Relaxed structures from a DFT study of O on C's site at the C core of the basal 90° Shockley partial in SiC (P63mc)

They can include metastable forms and reference structures, such as a clean host or a free molecule. Learned potentials proposed many of the starting structures, and made any amorphous part.

The defect in the dipole's cell (C447OSi448), relaxed in r2SCAN:
896
Lattice="19.5304 -20.1947 -1.4829 17.7455 20.1947 1.5496 0 0 12.3107" pbc="T T T"
Si 5.279 -2.267 -0.06
C 19.102 -17.972 -0.024
Si 20.902 -17.35 -0.021
C 20.986 -15.455 -0.001
C 15.689 -15.423 -0.01
Si 17.464 -14.802 -0.002
Si 22.779 -14.834 0.006
C 17.499 -12.908 0.017
C 22.817 -12.928 0.028
Si 15.736 -12.274 0.016
Si 21.043 -12.291 0.026
Si 26.39 -12.323 0.047
C 10.428 -10.408 0.022
C 15.735 -10.393 0.032
C 21.053 -10.395 0.042
Si 13.962 -9.772 0.03
Si 19.273 -9.761 0.041
C 8.645 -7.94 0.007
C 13.938 -7.892 0.044
Si 10.414 -7.336 0.028
C 10.4 -5.477 0.044
C 31.809 -5.318 0.03
Si 6.915 -4.862 -0.012
Si 28.177 -4.577 0.037
C 6.966 -2.993 -0.038
C 33.731 -2.812 -0.001
C 28.167 -2.602 0.003
Si 31.963 -2.15 -0.018
C 26.399 -10.404 0.053
Si 24.619 -9.754 0.051
C 19.25 -7.864 0.057
C 24.615 -7.835 0.065
C 29.971 -7.828 0.053
Si 15.694 -7.254 0.053
Si 21.022 -7.233 0.064
Si 26.398 -7.181 0.067
C 15.64 -5.37 0.074
C 20.968 -5.341 0.083
C 26.382 -5.259 0.08
Si 12.131 -4.801 0.071
Si 17.389 -4.726 0.081
Si 22.737 -4.695 0.092
C 12.063 -2.916 0.108
C 17.272 -2.833 0.102
C 22.621 -2.801 0.121
Si 10.299 -2.372 0.138
Si 15.473 -2.215 0.105
Si 20.793 -2.187 0.112
Si 26.225 -2.076 0.131
C 15.24 -0.331 0.127
C 20.578 -0.303 0.131
Si 18.772 0.323 0.117
Si 13.401 0.278 0.16
Si 24.049 0.37 0.191
C 25.843 -0.22 0.298
C 9.837 -0.545 0.39
C 8.257 -0.57 1.131
C 29.618 -0.194 1.307
Si 4.678 0.294 1.434
Si 31.409 0.387 1.43
Si 18.246 -17.334 1.518
C 23.657 -15.475 1.546
C 18.33 -15.442 1.535
Si 14.833 -14.774 1.532
Si 20.113 -14.815 1.542
Si 7.764 -7.348 1.544
C 7.774 -5.492 1.531
C 4.407 -2.887 1.482
C 30.995 -2.759 1.534
Si 7.87 -2.4 1.472
Si 2.686 -2.219 1.477
Si 34.663 -2.186 1.533
Si 29.206 -2.051 1.503
C 2.88 -0.323 1.452
C 34.873 -0.292 1.497
Si 36.676 0.331 1.514
C 4.919 2.18 1.46
C 31.586 2.276 1.502
Si 6.761 2.758 1.462
Si 33.36 2.883 1.518
Si 28.167 3.024 1.527
C 6.82 4.664 1.499
C 28.179 4.872 1.542
Si 29.949 5.455 1.541
C 12.206 9.776 1.549
Si 10.429 10.435 1.543
C 15.797 12.309 1.533
C 21.095 12.282 1.54
Si 17.581 12.931 1.532
Si 22.865 12.885 1.543
Si 12.239 12.974 1.53
C 17.638 14.823 1.513
C 22.895 14.758 1.525
Si 19.428 15.449 1.511
Si 14.095 15.485 1.508
C 19.544 17.346 1.485
Si 17.801 17.994 1.481
C 25.49 -12.953 1.581
C 14.856 -12.891 1.551
C 20.153 -12.916 1.561
Si 13.091 -12.266 1.551
Si 18.384 -12.284 1.559
Si 23.714 -12.302 1.573
C 13.086 -10.399 1.565
C 18.388 -10.394 1.575
C 23.726 -10.395 1.586
Si 11.311 -9.796 1.562
Si 16.613 -9.763 1.574
Si 21.943 -9.759 1.585
Si 27.29 -9.753 1.596
C 11.297 -7.931 1.568
C 16.587 -7.873 1.59
C 21.928 -7.854 1.6
C 27.294 -7.823 1.602
Si 13.051 -7.289 1.584
Si 18.351 -7.243 1.598
Si 23.706 -7.213 1.606
Si 29.077 -7.173 1.591
C 13.013 -5.415 1.605
C 18.293 -5.355 1.616
C 23.665 -5.313 1.625
C 29.09 -5.238 1.578
Si 9.537 -4.907 1.595
Si 14.748 -4.747 1.616
Si 20.053 -4.715 1.625
Si 30.921 -4.661 1.566
Si 25.444 -4.648 1.63
C 9.548 -3.075 1.649
C 14.644 -2.855 1.642
C 19.933 -2.821 1.647
Si 18.124 -2.201 1.642
C 10.506 2.086 1.632
C 15.942 2.203 1.633
C 21.253 2.23 1.639
C 26.431 2.391 1.637
Si 12.305 2.768 1.629
Si 17.705 2.837 1.629
Si 22.99 2.878 1.641
C 12.239 4.67 1.594
C 17.618 4.726 1.605
C 22.924 4.762 1.608
Si 8.627 5.278 1.557
Si 14.023 5.331 1.595
Si 19.382 5.366 1.603
Si 24.666 5.434 1.595
C 8.637 7.211 1.553
C 13.993 7.239 1.574
C 19.341 7.258 1.582
C 24.645 7.305 1.578
C 29.954 7.325 1.56
Si 12.205 7.862 1.566
Si 17.56 7.88 1.576
Si 22.87 7.897 1.579
Si 28.18 7.928 1.562
C 17.55 9.771 1.558
C 22.857 9.77 1.564
Si 15.776 10.407 1.551
Si 21.087 10.396 1.558
Si 26.397 10.389 1.566
C 25.351 -2.747 1.666
Si 12.858 -2.255 1.657
Si 23.487 -2.158 1.664
C 12.555 -0.375 1.728
C 17.918 -0.315 1.653
C 23.221 -0.279 1.716
Si 16.101 0.31 1.657
Si 21.422 0.338 1.674
Si 10.677 0.19 1.841
Si 26.624 0.545 1.88
Si 7.466 0.207 2.78
Si 28.83 0.55 2.81
C 5.594 -0.363 2.911
C 6.996 -2.984 3.013
Si 5.315 -2.258 3
C 32.233 -0.262 2.983
Si 2.046 0.319 2.994
Si 34.032 0.349 3.031
C 7.68 2.101 2.981
C 2.234 2.21 3.003
C 29.008 2.397 3.044
Si 4.048 2.826 3.004
Si 30.767 2.946 3.048
Si 5.931 5.324 3.044
Si 16.772 15.464 3.049
C 16.887 17.362 3.026
C 19.102 -17.971 3.057
Si 20.902 -17.348 3.064
C 20.986 -15.454 3.081
C 15.689 -15.423 3.068
Si 17.464 -14.801 3.076
Si 22.78 -14.833 3.09
C 17.499 -12.908 3.095
C 22.817 -12.927 3.109
Si 15.737 -12.274 3.094
Si 21.044 -12.29 3.105
Si 26.391 -12.324 3.129
C 10.429 -10.409 3.099
C 15.735 -10.394 3.109
C 21.053 -10.394 3.12
C 26.399 -10.404 3.132
Si 13.962 -9.774 3.108
Si 19.273 -9.761 3.118
Si 24.619 -9.754 3.129
C 8.646 -7.948 3.086
C 13.938 -7.895 3.121
C 19.25 -7.864 3.134
C 24.615 -7.835 3.142
C 29.971 -7.827 3.13
Si 10.418 -7.35 3.111
Si 15.695 -7.256 3.131
Si 21.022 -7.233 3.141
Si 26.398 -7.181 3.144
C 10.408 -5.502 3.129
C 31.809 -5.318 3.108
Si 6.926 -4.856 3.057
Si 28.177 -4.577 3.115
C 33.73 -2.812 3.078
C 28.167 -2.602 3.081
Si 31.963 -2.15 3.06
C 34.205 2.24 3.056
Si 9.546 2.69 3.131
C 9.53 4.623 3.113
C 14.939 4.71 3.139
C 20.279 4.738 3.146
C 25.547 4.835 3.135
C 30.812 4.82 3.075
Si 11.323 5.295 3.125
Si 16.713 5.354 3.138
Si 22.033 5.383 3.143
Si 27.302 5.47 3.091
C 11.312 7.218 3.106
C 16.673 7.252 3.118
C 21.998 7.269 3.121
C 27.296 7.331 3.1
Si 9.532 7.861 3.092
Si 14.886 7.873 3.111
Si 20.221 7.884 3.118
Si 25.521 7.917 3.112
C 9.537 9.785 3.083
C 14.882 9.772 3.093
C 20.207 9.767 3.1
C 25.511 9.778 3.106
Si 13.104 10.416 3.086
Si 18.437 10.403 3.094
Si 23.737 10.387 3.101
C 13.124 12.328 3.071
C 18.453 12.298 3.075
C 23.737 12.26 3.085
Si 14.917 12.944 3.069
Si 20.228 12.915 3.075
C 14.971 14.84 3.051
C 20.278 14.802 3.057
Si 22.055 15.414 3.059
C 15.642 -5.373 3.151
C 20.968 -5.341 3.16
C 26.382 -5.259 3.158
Si 12.136 -4.814 3.15
Si 17.391 -4.727 3.158
Si 22.737 -4.695 3.169
C 12.08 -2.93 3.189
C 17.276 -2.834 3.179
C 22.621 -2.801 3.198
Si 10.316 -2.402 3.217
Si 15.48 -2.217 3.182
Si 20.793 -2.188 3.188
Si 26.225 -2.076 3.208
C 15.253 -0.332 3.204
C 20.579 -0.304 3.206
Si 13.423 0.279 3.239
Si 18.774 0.323 3.19
C 13.249 2.171 3.175
C 18.61 2.216 3.17
C 23.869 2.261 3.187
Si 15.024 2.818 3.166
Si 20.361 2.852 3.172
Si 25.571 2.972 3.174
Si 24.048 0.37 3.269
C 25.843 -0.22 3.376
C 9.89 -0.57 3.495
C 8.307 -0.562 4.181
C 29.617 -0.194 4.384
C 4.426 -2.879 4.547
Si 7.887 -2.39 4.527
Si 2.703 -2.216 4.549
C 2.923 -0.321 4.515
Si 4.753 0.288 4.483
Si 31.408 0.387 4.508
C 4.94 2.179 4.531
Si 6.781 2.763 4.536
C 17.988 19.89 4.543
Si 18.244 -17.333 4.596
C 23.664 -15.483 4.626
C 18.328 -15.441 4.613
Si 14.833 -14.774 4.61
Si 20.112 -14.814 4.621
C 14.857 -12.891 4.629
C 20.152 -12.915 4.639
Si 13.092 -12.267 4.629
Si 18.384 -12.283 4.637
C 13.088 -10.401 4.644
Si 11.313 -9.801 4.642
C 11.3 -7.939 4.65
Si 7.764 -7.349 4.62
C 7.776 -5.494 4.605
Si 30.921 -4.66 4.644
C 30.995 -2.759 4.612
Si 34.662 -2.185 4.613
Si 29.205 -2.051 4.581
C 34.872 -0.292 4.578
Si 36.675 0.332 4.597
C 31.585 2.276 4.58
Si 33.36 2.883 4.596
Si 28.167 3.024 4.604
C 6.825 4.669 4.581
C 28.18 4.872 4.62
Si 8.631 5.284 4.636
Si 29.949 5.455 4.618
C 8.639 7.216 4.631
C 29.955 7.324 4.637
Si 12.207 7.865 4.643
Si 28.181 7.927 4.64
C 12.207 9.778 4.627
C 17.55 9.771 4.635
C 22.856 9.767 4.642
Si 10.429 10.436 4.621
Si 15.776 10.408 4.629
Si 21.088 10.396 4.636
Si 26.397 10.384 4.645
C 15.797 12.309 4.611
C 21.096 12.282 4.617
Si 17.58 12.93 4.61
Si 22.867 12.885 4.62
Si 12.239 12.974 4.608
C 17.637 14.822 4.592
C 22.901 14.76 4.601
Si 19.425 15.449 4.592
Si 14.095 15.485 4.586
C 19.538 17.345 4.57
Si 17.797 17.994 4.564
C 25.494 -12.962 4.664
Si 23.717 -12.305 4.653
C 18.388 -10.394 4.653
C 23.727 -10.397 4.664
Si 16.613 -9.763 4.652
Si 21.944 -9.76 4.663
Si 27.291 -9.752 4.674
C 16.586 -7.873 4.668
C 21.928 -7.854 4.678
C 27.294 -7.823 4.68
Si 13.053 -7.294 4.663
Si 18.351 -7.243 4.675
Si 23.706 -7.213 4.684
Si 29.077 -7.173 4.668
C 13.019 -5.422 4.684
C 18.294 -5.355 4.694
C 23.664 -5.313 4.703
C 29.09 -5.238 4.656
Si 9.54 -4.915 4.672
Si 14.752 -4.75 4.694
Si 20.054 -4.715 4.703
Si 25.444 -4.648 4.707
C 9.556 -3.086 4.726
C 14.656 -2.858 4.72
C 19.935 -2.822 4.724
C 25.351 -2.747 4.744
Si 12.873 -2.258 4.734
Si 18.128 -2.201 4.719
Si 23.487 -2.158 4.742
C 17.928 -0.316 4.728
Si 16.119 0.31 4.731
C 10.52 2.085 4.704
C 15.947 2.204 4.707
C 21.252 2.23 4.717
C 26.431 2.391 4.715
Si 12.313 2.771 4.703
Si 17.708 2.839 4.705
Si 22.989 2.878 4.719
C 12.243 4.674 4.67
C 17.62 4.727 4.681
C 22.924 4.762 4.686
Si 14.027 5.333 4.672
Si 19.384 5.366 4.68
Si 24.666 5.434 4.673
C 13.995 7.241 4.652
C 19.342 7.258 4.66
C 24.645 7.304 4.655
Si 17.561 7.88 4.654
Si 22.87 7.896 4.657
C 12.589 -0.375 4.805
C 23.22 -0.279 4.793
Si 21.42 0.338 4.751
Si 10.716 0.182 4.929
Si 26.624 0.545 4.958
Si 7.501 0.207 5.839
Si 28.83 0.55 5.888
C 5.632 -0.365 5.983
C 19.103 -17.971 6.132
Si 20.904 -17.35 6.136
C 15.689 -15.423 6.146
Si 6.93 -4.851 6.128
C 7.004 -2.981 6.077
Si 5.328 -2.254 6.071
Si 31.962 -2.149 6.138
C 32.232 -0.262 6.061
Si 2.079 0.316 6.066
Si 34.03 0.35 6.109
C 7.703 2.096 6.056
C 2.248 2.208 6.081
C 34.203 2.24 6.134
C 29.008 2.397 6.122
Si 4.07 2.812 6.085
Si 30.767 2.946 6.126
Si 5.941 5.308 6.131
C 13.124 12.328 6.149
Si 14.917 12.944 6.147
C 14.971 14.84 6.129
C 20.283 14.805 6.133
Si 22.063 15.42 6.132
Si 16.772 15.464 6.128
C 16.886 17.361 6.107
C 20.986 -15.455 6.156
Si 17.463 -14.801 6.154
Si 22.781 -14.836 6.165
C 17.499 -12.907 6.172
C 22.817 -12.929 6.185
Si 15.736 -12.274 6.172
Si 21.043 -12.291 6.182
Si 26.393 -12.324 6.205
C 10.429 -10.409 6.179
C 15.735 -10.394 6.187
C 21.053 -10.395 6.197
C 26.4 -10.404 6.21
Si 13.962 -9.774 6.187
Si 19.273 -9.762 6.196
Si 24.62 -9.754 6.207
C 8.646 -7.945 6.165
C 13.938 -7.895 6.202
C 19.25 -7.865 6.212
C 24.615 -7.835 6.22
C 29.971 -7.827 6.208
Si 10.419 -7.351 6.19
Si 15.695 -7.256 6.21
Si 21.022 -7.233 6.219
Si 26.398 -7.181 6.222
C 10.412 -5.503 6.208
C 15.644 -5.373 6.23
C 20.968 -5.341 6.238
C 26.382 -5.259 6.236
C 31.809 -5.318 6.186
Si 12.142 -4.817 6.226
Si 17.393 -4.727 6.237
Si 22.737 -4.695 6.247
Si 28.177 -4.577 6.193
C 33.729 -2.812 6.156
C 28.167 -2.602 6.159
C 13.266 2.177 6.247
C 18.609 2.216 6.249
Si 9.566 2.697 6.201
Si 15.033 2.824 6.241
C 9.537 4.628 6.187
C 14.945 4.715 6.216
C 20.279 4.738 6.225
C 25.547 4.835 6.213
C 30.812 4.82 6.153
Si 11.329 5.301 6.201
Si 16.717 5.356 6.215
Si 22.033 5.383 6.221
Si 27.302 5.47 6.169
C 11.315 7.222 6.184
C 16.676 7.254 6.195
C 21.998 7.269 6.2
C 27.296 7.332 6.178
Si 9.533 7.863 6.17
Si 14.889 7.875 6.188
Si 20.222 7.884 6.196
Si 25.521 7.916 6.191
C 9.537 9.786 6.161
C 14.883 9.774 6.17
C 20.207 9.767 6.178
C 25.511 9.777 6.185
Si 13.105 10.417 6.164
Si 18.437 10.403 6.172
Si 23.737 10.387 6.179
C 18.455 12.299 6.152
C 23.737 12.259 6.163
Si 20.231 12.917 6.152
C 12.095 -2.937 6.262
C 17.282 -2.835 6.257
C 22.621 -2.801 6.276
Si 10.337 -2.408 6.281
Si 15.489 -2.218 6.26
Si 20.793 -2.188 6.267
Si 26.224 -2.076 6.286
C 15.283 -0.332 6.275
C 20.578 -0.304 6.285
Si 13.472 0.284 6.301
Si 18.773 0.323 6.271
Si 24.048 0.37 6.347
C 23.868 2.261 6.265
Si 20.36 2.852 6.25
Si 25.571 2.972 6.251
C 9.94 -0.58 6.549
C 25.842 -0.22 6.454
C 8.39 -0.572 7.203
C 29.617 -0.194 7.462
C 4.438 -2.881 7.621
Si 7.899 -2.381 7.58
Si 2.715 -2.214 7.624
C 2.947 -0.323 7.592
Si 4.811 0.271 7.582
Si 31.407 0.387 7.585
C 4.964 2.165 7.615
Si 6.818 2.701 7.633
C 19.549 17.347 7.643
Si 17.806 17.995 7.64
C 18.006 19.89 7.616
Si 18.245 -17.334 7.671
C 23.664 -15.484 7.698
C 18.328 -15.442 7.69
Si 14.833 -14.774 7.688
Si 20.112 -14.815 7.696
C 25.493 -12.961 7.736
C 14.856 -12.891 7.707
C 20.152 -12.916 7.716
Si 13.091 -12.267 7.707
Si 18.384 -12.283 7.715
Si 23.716 -12.305 7.728
C 13.086 -10.399 7.722
C 18.388 -10.394 7.731
C 23.727 -10.397 7.741
Si 11.312 -9.797 7.722
Si 16.613 -9.763 7.73
Si 21.944 -9.76 7.74
C 11.298 -7.933 7.732
C 16.587 -7.873 7.747
Si 7.764 -7.341 7.697
Si 13.052 -7.289 7.744
Si 29.078 -7.173 7.746
C 7.777 -5.483 7.683
C 29.09 -5.237 7.734
Si 9.542 -4.906 7.746
Si 30.921 -4.66 7.722
C 30.994 -2.759 7.689
Si 34.664 -2.185 7.689
Si 29.205 -2.051 7.658
C 34.875 -0.292 7.652
Si 36.68 0.332 7.668
C 31.585 2.276 7.658
Si 33.359 2.883 7.673
Si 28.166 3.024 7.682
C 6.842 4.634 7.671
C 12.254 4.686 7.747
C 28.179 4.872 7.697
Si 8.638 5.28 7.713
Si 14.033 5.339 7.749
Si 29.949 5.455 7.696
C 8.64 7.213 7.708
C 13.998 7.245 7.73
C 19.342 7.259 7.738
C 24.645 7.304 7.734
C 29.954 7.325 7.715
Si 12.209 7.867 7.72
Si 17.561 7.881 7.732
Si 22.87 7.896 7.735
Si 28.181 7.927 7.718
C 12.208 9.779 7.705
C 17.551 9.772 7.714
C 22.857 9.768 7.721
Si 10.429 10.436 7.699
Si 15.776 10.408 7.707
Si 21.088 10.397 7.714
Si 26.397 10.386 7.723
C 15.798 12.31 7.689
C 21.098 12.283 7.695
Si 17.582 12.931 7.688
Si 22.869 12.888 7.696
Si 12.239 12.974 7.686
C 17.64 14.823 7.669
C 22.905 14.762 7.676
Si 14.094 15.485 7.664
Si 19.43 15.451 7.668
Si 27.291 -9.752 7.751
C 21.928 -7.854 7.756
C 27.295 -7.823 7.757
Si 18.352 -7.243 7.754
Si 23.706 -7.213 7.762
C 13.016 -5.415 7.767
C 18.294 -5.355 7.773
C 23.664 -5.313 7.781
Si 14.753 -4.749 7.773
Si 20.054 -4.715 7.781
Si 25.444 -4.648 7.785
C 9.558 -3.083 7.786
C 14.658 -2.858 7.799
C 19.935 -2.822 7.803
C 25.351 -2.747 7.822
Si 12.879 -2.255 7.806
Si 18.127 -2.201 7.8
Si 23.487 -2.158 7.82
C 12.655 -0.369 7.847
C 17.925 -0.316 7.812
Si 16.114 0.311 7.817
Si 21.42 0.338 7.83
C 10.554 2.108 7.763
C 15.944 2.204 7.789
C 21.251 2.23 7.795
C 26.431 2.391 7.793
Si 12.33 2.788 7.774
Si 17.706 2.838 7.785
Si 22.989 2.877 7.797
C 17.62 4.728 7.76
C 22.924 4.762 7.764
Si 19.383 5.366 7.759
Si 24.666 5.434 7.751
C 23.22 -0.279 7.871
Si 10.842 0.211 7.93
Si 26.623 0.545 8.036
Si 8.011 0.113 9.014
Si 28.83 0.55 8.966
Si 5.327 -2.232 9.149
C 5.662 -0.386 9.083
C 32.233 -0.262 9.138
Si 2.073 0.314 9.129
Si 4.067 2.811 9.149
C 19.103 -17.972 9.208
Si 20.903 -17.351 9.209
C 20.986 -15.456 9.232
C 15.689 -15.423 9.223
Si 17.463 -14.802 9.231
Si 22.78 -14.836 9.238
C 17.499 -12.908 9.25
Si 15.736 -12.274 9.249
C 8.646 -7.939 9.242
Si 6.939 -4.832 9.207
C 7.028 -2.937 9.169
C 33.73 -2.812 9.232
C 28.167 -2.602 9.236
Si 31.963 -2.149 9.215
Si 34.032 0.349 9.185
C 7.792 2.036 9.178
C 2.246 2.207 9.152
C 34.204 2.24 9.21
C 29.008 2.397 9.2
Si 30.767 2.946 9.204
C 30.812 4.82 9.23
Si 5.941 5.31 9.197
Si 27.302 5.47 9.247
Si 9.534 7.861 9.248
C 9.537 9.785 9.239
C 14.883 9.774 9.249
Si 13.105 10.417 9.242
Si 18.438 10.404 9.25
C 13.124 12.328 9.227
C 18.456 12.299 9.23
C 23.738 12.264 9.24
Si 14.917 12.944 9.224
Si 20.233 12.919 9.23
C 14.972 14.84 9.206
C 20.287 14.806 9.21
Si 22.068 15.424 9.206
Si 16.774 15.464 9.204
C 16.889 17.362 9.181
C 22.816 -12.929 9.261
Si 21.043 -12.291 9.259
Si 26.392 -12.324 9.28
C 10.428 -10.407 9.257
C 15.735 -10.393 9.265
C 21.053 -10.395 9.275
C 26.4 -10.404 9.286
Si 13.962 -9.773 9.265
Si 19.273 -9.762 9.274
Si 24.62 -9.754 9.284
C 13.939 -7.893 9.28
C 19.25 -7.865 9.29
C 24.615 -7.836 9.298
C 29.971 -7.827 9.286
Si 10.416 -7.338 9.271
Si 15.695 -7.255 9.288
Si 21.022 -7.233 9.297
Si 26.398 -7.181 9.3
C 10.403 -5.483 9.292
C 15.643 -5.372 9.309
C 20.968 -5.341 9.316
C 26.382 -5.259 9.313
C 31.809 -5.318 9.264
Si 12.128 -4.792 9.302
Si 17.391 -4.726 9.316
Si 22.737 -4.695 9.325
Si 28.177 -4.577 9.271
C 12.056 -2.904 9.334
C 17.277 -2.834 9.337
Si 10.288 -2.314 9.32
Si 15.481 -2.216 9.342
Si 20.793 -2.188 9.346
C 13.253 2.176 9.333
C 18.609 2.216 9.328
C 23.869 2.261 9.342
Si 9.601 2.713 9.279
Si 15.026 2.821 9.324
Si 20.36 2.852 9.329
Si 25.571 2.972 9.329
C 9.551 4.636 9.263
C 14.942 4.713 9.295
C 20.279 4.738 9.303
C 25.547 4.835 9.291
Si 11.336 5.305 9.278
Si 16.715 5.355 9.294
Si 22.033 5.383 9.299
C 11.318 7.225 9.261
C 16.675 7.253 9.274
C 21.998 7.27 9.278
C 27.296 7.332 9.256
Si 14.888 7.875 9.267
Si 20.222 7.885 9.274
Si 25.521 7.917 9.269
C 20.208 9.769 9.256
C 25.511 9.779 9.263
Si 23.738 10.39 9.257
C 22.621 -2.801 9.354
Si 26.224 -2.076 9.364
C 9.95 -0.444 9.415
C 15.262 -0.331 9.367
C 20.578 -0.304 9.365
Si 13.437 0.282 9.395
Si 18.772 0.323 9.351
Si 24.048 0.369 9.424
C 25.842 -0.22 9.531
C 29.618 -0.194 10.54
Si 4.754 0.271 10.605
Si 18.245 -17.334 10.748
C 4.428 -2.882 10.701
Si 2.703 -2.217 10.698
Si 29.205 -2.051 10.736
O 7.756 -0.667 10.737
C 2.916 -0.325 10.664
C 34.875 -0.292 10.729
Si 36.679 0.331 10.743
Si 31.408 0.387 10.663
C 4.949 2.166 10.678
C 31.585 2.276 10.735
Si 6.797 2.726 10.677
C 6.834 4.646 10.73
C 17.64 14.823 10.746
Si 14.095 15.485 10.741
Si 19.43 15.45 10.743
C 19.549 17.345 10.716
Si 17.806 17.994 10.713
C 18.003 19.889 10.687
C 23.66 -15.481 10.773
C 18.329 -15.442 10.767
Si 14.833 -14.774 10.765
Si 20.112 -14.816 10.773
C 25.492 -12.959 10.811
C 14.856 -12.891 10.785
C 20.152 -12.916 10.793
Si 13.091 -12.266 10.785
Si 18.384 -12.284 10.792
Si 23.715 -12.304 10.804
C 13.086 -10.399 10.799
C 18.388 -10.394 10.809
C 23.727 -10.396 10.819
Si 11.311 -9.796 10.797
Si 16.613 -9.763 10.808
Si 21.943 -9.759 10.818
Si 27.291 -9.753 10.828
C 11.298 -7.932 10.806
C 16.587 -7.873 10.824
C 21.928 -7.854 10.833
C 27.295 -7.823 10.835
Si 7.767 -7.334 10.775
Si 13.05 -7.285 10.818
Si 18.352 -7.243 10.831
Si 23.706 -7.213 10.839
Si 29.077 -7.173 10.824
C 7.776 -5.469 10.764
C 13.01 -5.408 10.838
C 29.09 -5.238 10.811
Si 9.533 -4.863 10.819
Si 14.747 -4.745 10.849
Si 30.921 -4.66 10.799
C 30.995 -2.759 10.767
Si 7.811 -2.417 10.754
Si 34.664 -2.186 10.765
Si 33.36 2.883 10.75
Si 28.167 3.024 10.76
C 12.245 4.675 10.827
C 17.619 4.727 10.838
C 22.924 4.763 10.842
C 28.179 4.873 10.775
Si 8.635 5.276 10.787
Si 14.027 5.334 10.829
Si 19.383 5.366 10.837
Si 24.666 5.434 10.829
Si 29.949 5.455 10.774
C 8.639 7.21 10.786
C 13.995 7.241 10.808
C 19.342 7.259 10.815
C 24.644 7.305 10.811
C 29.954 7.325 10.793
Si 12.207 7.864 10.8
Si 17.561 7.88 10.81
Si 22.87 7.898 10.813
Si 28.18 7.928 10.796
C 12.207 9.777 10.784
C 17.55 9.771 10.791
C 22.857 9.771 10.798
Si 10.429 10.436 10.777
Si 15.776 10.408 10.785
Si 21.09 10.4 10.792
Si 26.397 10.39 10.801
C 15.798 12.31 10.766
C 21.101 12.288 10.773
Si 17.582 12.931 10.765
Si 22.873 12.895 10.774
Si 12.239 12.974 10.763
C 22.912 14.776 10.754
C 18.294 -5.355 10.851
C 23.665 -5.313 10.858
Si 20.053 -4.715 10.859
Si 25.444 -4.648 10.863
C 9.524 -2.99 10.864
C 14.639 -2.853 10.874
C 19.934 -2.821 10.881
C 25.351 -2.747 10.9
Si 12.849 -2.249 10.883
Si 18.125 -2.2 10.878
Si 23.487 -2.158 10.898
C 12.541 -0.373 10.949
C 17.921 -0.315 10.891
C 23.22 -0.279 10.949
Si 16.107 0.311 10.898
Si 21.42 0.338 10.908
C 10.521 2.103 10.863
C 15.942 2.204 10.868
C 21.252 2.23 10.873
C 26.431 2.391 10.87
Si 12.314 2.773 10.865
Si 17.705 2.838 10.863
Si 22.989 2.878 10.875
Si 10.643 0.201 10.994
Si 26.624 0.545 11.113
Si 28.831 0.55 12.043
C 5.485 -0.367 12.206
C 32.233 -0.262 12.215
Si 7.26 0.184 12.157
Si 2.059 0.315 12.209
C 7.657 2.051 12.217
C 2.241 2.206 12.229
Si 4.058 2.815 12.223
Si 34.032 0.349 12.262
C 34.205 2.239 12.288
C 29.008 2.397 12.277
Si 30.767 2.946 12.281
C 9.523 4.609 12.345
C 30.812 4.82 12.308
Si 5.935 5.316 12.268
Si 27.302 5.471 12.325
C 11.31 7.215 12.339
C 27.296 7.332 12.333
Si 9.531 7.86 12.325
Si 14.887 7.873 12.345
Si 25.521 7.918 12.346
C 9.537 9.784 12.316
C 14.882 9.772 12.326
C 20.207 9.768 12.333
C 25.511 9.78 12.34
Si 13.105 10.416 12.32
Si 18.438 10.404 12.327
Si 23.739 10.392 12.334
C 13.124 12.328 12.305
C 18.455 12.299 12.307
C 23.74 12.268 12.318
Si 14.917 12.944 12.302
Si 20.231 12.918 12.307
C 14.971 14.84 12.283
C 20.284 14.805 12.287
Si 22.063 15.421 12.286
Si 16.773 15.464 12.281
C 16.889 17.361 12.257
C 13.247 2.172 12.413
C 18.609 2.216 12.405
C 23.869 2.261 12.42
Si 9.543 2.669 12.363
Si 15.022 2.817 12.402
Si 20.36 2.852 12.406
Si 25.571 2.972 12.407
C 14.939 4.71 12.373
C 20.279 4.738 12.38
C 25.547 4.835 12.369
Si 11.321 5.289 12.357
Si 16.713 5.353 12.372
Si 22.033 5.383 12.376
C 16.673 7.252 12.351
C 21.998 7.27 12.355
Si 20.221 7.884 12.351
C 17.995 19.889 13.767
